DFT results

formula	space group	theory	remark	Fermi-surface average of v_F [10⁵ m/s]
TaRh	P4/nmm	GGA-PBEsol	doubtful	3.917
MgSc2Zn	P4/mmm	optB86b-vdW	doubtful	1.930
Fe2GeSi	P4/mmm	LDA	doubtful	2.341
TaNbC	P3m1	optB86b-vdW	doubtful	3.250
Ti3Ga	Pm-3m	r²SCAN+SOC	doubtful	2.097
CaPb	P4/mmm	HSE	doubtful	11.29
Ag3Al	P-6m2	AM05	doubtful	11.46
La2PdGa	P4/mmm	LDA	-	3.587
alpha-cobalt	P6_3/mmc	LDA (VWN)	doubtful	3.380
InAlNSb	P3m1	r²SCAN+D3(BJ)	doubtful	4.491
Y2IrIn	P4/mmm	optB88-vdW	-	4.856
ScVFe2	P4/mmm	r²SCAN	doubtful	1.922
CaY2Ru	P4/mmm	HISS	doubtful	4.625
ZnAl3	P4/mmm	LDA (VWN)	doubtful	10.41
Ti2MoNi	P4/mmm	GGA-PBEsol	doubtful	2.849
Sr2MgAg	P4/mmm	mBEEF	doubtful	4.087
Sc2FePt	P4/mmm	mBEEF	doubtful	6.695
VPd	P4/nmm	r²SCAN+D3(BJ)+SOC	doubtful	2.916
TaRhAl2	P4/mmm	GGA-PBEsol	doubtful	5.095
SnTe3	P4/mmm	MS-PBEl	doubtful	10.22
Ba2PtAl	R3m	HSEsol	doubtful	3.402
Sn3Te	P4/mmm	GGA-PBEsol	doubtful	8.026
Y2AuZn	Fm-3m	GGA-PBEsol	doubtful	4.136
Ca2MgAu	P4/mmm	sX-LDA	-	5.842
Mn3Ir	Pm-3m	GGA-PBEsol	doubtful	3.328
V2MoFe	Fm-3m	HISS+SOC	doubtful	3.043
anti-CdCl2-type diyttrium carbide	-	WC	-	2.165
Nb3In	P4/mmm	GGA-PBEsol	doubtful	3.230
YbPb3	Pm-3m	TM	doubtful	5.835
ZrPo	P6_3/mmc	HSE03	doubtful	4.294
Au2SnBi	P-6m2	HISS	doubtful	9.532
neptunium	P4/nmm	LDA+SOC	doubtful	1.655